Task: estimate the DFT (r2SCAN) result for a (001)-oriented LuRh2B2 surface in I4/mmm.
Answer: Ead (intact CH4, r2SCAN) -0.24 eV

Q: What does DFT (r2SCAN) give for a (100)-oriented Rh5Bi8 surface in C2/m?
A: The Ead (intact CH4, r2SCAN) is -0.34 eV.

Q: What does DFT (r2SCAN) give for the (001) surface of CrTaO4 in Pbcn?
A: The Ead (intact CH4, r2SCAN) is -0.18 eV.

Q: What does DFT (r2SCAN) give for a (10-11)-oriented strontium oxide surface in P6_3/mmc?
A: The Ead (intact CH4, r2SCAN) is -0.19 eV.

Task: estimate the DFT (r2SCAN) result for the (101) surface of YbNiSn in Pnma.
Answer: Ead (intact CH4, r2SCAN) -0.25 eV

Q: What does DFT (r2SCAN) give for the (111) surface of IrPt7Si4 in P-43m?
A: The Ead (intact CH4, r2SCAN) is -0.13 eV.

Task: estimate the DFT (r2SCAN) result for a (112)-oriented ThNiRhAl2 surface in P4/nmm.
Answer: Ead (intact CH4, r2SCAN) -0.27 eV

Task: estimate the DFT (r2SCAN) result for the (11-20) surface of Ti5Re3Pt in P3m1.
Answer: Ead (intact CH4, r2SCAN) -0.16 eV

Task: estimate the DFT (r2SCAN) result for a (0001)-oriented Rh5Ge3 surface in P-3m1.
Answer: Ead (intact CH4, r2SCAN) -0.39 eV

Task: estimate the DFT (r2SCAN) result for a (010)-oriented AgCd2GaSe2S2 surface in Cm.
Answer: Ead (intact CH4, r2SCAN) -0.13 eV

Q: What does DFT (r2SCAN) give for a (100)-oriented magnesium gallate surface in P4_122?
A: The Ead (intact CH4, r2SCAN) is -0.18 eV.

Task: estimate the DFT (r2SCAN) result for the (001) surface of Hf2ZrN4 in Cmcm.
Answer: Ead (intact CH4, r2SCAN) -0.19 eV